Simulation summary

With PET-OMat-S (machine-learned potential), we obtain for NiCu in C2/m an average volume per atom of 11 A^3/atom. Calculations on HfZr2TiS4O4 in C2 with PBEsol yield an average volume per atom of 18 A^3/atom.